NiCuAl2 in P2/m, (001)-plane biaxial strain: -1%
functional: PET-OMat-S (machine-learned potential)
elastic strain energy: 2.128 meV/atom
average in-plane normal stress (+ tensile, − compressive): -2.687 GPa

silica in Pna21, under uniaxial strain of +1.2% in the [010] direction
functional: PBEsol
elastic strain energy: 0.078 meV/atom
axial stress under uniaxial loading (tensile positive): 0.561 GPa

B6O in R-3m, +0.8% uniaxial strain along [1-100]
functional: r²SCAN+rVV10
elastic strain energy: 0.780 meV/atom
axial stress under uniaxial loading (tensile positive): 4.612 GPa

molybdenum disulfide, atomically thin sheet, uniaxial strain εxx = -1%, x ∥ shortest lattice vector
functional: PET-OMAD-S (machine-learned potential)
elastic strain energy: 1.059 meV/atom
uniaxial stress (tension positive): -1.177 N/m

Ga2PSb in P3m1, +2% biaxial strain in the (0001) plane, other dimensions held
functional: SevenNet-0 (machine-learned potential)
elastic strain energy: 5.872 meV/atom
average in-plane normal stress (+ tensile, − compressive): 1.767 GPa

TiSiO4 in Cmmm, -0.75% biaxial strain in the (010) plane
functional: PBEsol
elastic strain energy: 2.759 meV/atom
average in-plane normal stress (+ tensile, − compressive): -6.027 GPa

BST50 in P4/mmm, under uniaxial strain of -2.4% in the [100] direction
functional: PBEsol
elastic strain energy: 6.660 meV/atom
axial stress under uniaxial loading (tensile positive): -7.391 GPa

CuSnO2, atomically thin sheet, ε_biax = -1.5% in plane
functional: PBE
elastic strain energy: 6.480 meV/atom

LaYRu4Sb4 in C2/m, under uniaxial strain of +0.75% in the [001] direction
functional: MACE-MPA-0 (machine-learned potential)
elastic strain energy: 0.353 meV/atom
axial stress under uniaxial loading (tensile positive): 0.716 GPa

orthorhombic SiS2 in Ibam, -2.25% uniaxial strain along [010]
functional: PET-MAD-S 1.6+D3(BJ) (machine-learned potential)
elastic strain energy: 0.246 meV/atom
axial stress under uniaxial loading (tensile positive): -0.119 GPa

CuCo5S8 in F-43m, +0.5% biaxial strain in the (111) plane
functional: PET-OMat-S (machine-learned potential)
elastic strain energy: 0.057 meV/atom
average in-plane normal stress (+ tensile, − compressive): 0.565 GPa

AgCd2CCl in P4/mmm, +2.25% shear deformation between [100] and [001]
functional: PBEsol+D3(BJ)
elastic strain energy: 0.611 meV/atom
shear stress component: 0.512 GPa

ordered SnS0.5Se1.5 in P3m1, (0001)-plane biaxial strain: +2%, cell clamped out of plane
functional: PET-OMat-S+D3(BJ) (machine-learned potential)
elastic strain energy: 8.304 meV/atom
average in-plane normal stress (+ tensile, − compressive): 2.538 GPa

ordered Sc0.8In0.2N in Immm, (010)-plane biaxial strain: -1.6%
functional: PBE
elastic strain energy: 8.141 meV/atom
average in-plane normal stress (+ tensile, − compressive): -6.833 GPa

PtNiSi2 in Pmc21, -0.75% biaxial strain in the (001) plane
functional: PET-OMat-S (machine-learned potential)
elastic strain energy: 1.125 meV/atom
average in-plane normal stress (+ tensile, − compressive): -1.774 GPa

ε-triiron nitride, (11-20)-plane biaxial strain: -1%
functional: PBEsol
remark: doubtful
elastic strain energy: 2.433 meV/atom

cubic perovskite cesium tin iodide, under uniaxial strain of +0.8% in the [001] direction
functional: PBEsol
elastic strain energy: 0.363 meV/atom
axial stress under uniaxial loading (tensile positive): 0.338 GPa

Cu in Fm-3m, -3% biaxial strain in the (110) plane
functional: PBE
remark: doubtful
elastic strain energy: 14.83 meV/atom

Zn6STe5 in Cm, (010)-plane biaxial strain: +2%
functional: PET-MAD-S 1.6+D3(BJ) (machine-learned potential)
elastic strain energy: 6.881 meV/atom
average in-plane normal stress (+ tensile, − compressive): 2.014 GPa

VP2O7 in P21/c, (001)-plane biaxial strain: -2.4%, cell clamped out of plane
functional: PET-OMat-S (machine-learned potential)
elastic strain energy: 5.138 meV/atom
average in-plane normal stress (+ tensile, − compressive): -2.537 GPa

AlBNP in P3m1, (0001)-plane biaxial strain: +1%
functional: PBE
elastic strain energy: 2.909 meV/atom
average in-plane normal stress (+ tensile, − compressive): 4.059 GPa

TaMo5 in Cmmm, (001)-plane biaxial strain: +2%
functional: PBE
elastic strain energy: 18.52 meV/atom
average in-plane normal stress (+ tensile, − compressive): 9.126 GPa

Mn3Ir in P63/mmc, (11-20)-plane biaxial strain: +1.6%
functional: PET-OMAD-S (machine-learned potential)
elastic strain energy: 9.373 meV/atom
average in-plane normal stress (+ tensile, − compressive): 8.195 GPa

ordered W0.5Mo0.5Se2, atomically thin sheet, ε_biax = +2% in plane
functional: PBEsol
elastic strain energy: 10.38 meV/atom
average in-plane stress (tensile positive): 2.730 N/m